{"formula": "Y4CuAg3Se8", "sg": "P3m1", "xc": "HSE06", "energy of mixing from YCuSe2 and YAgSe2 in the P3m1 structure [meV/atom]": 6.508}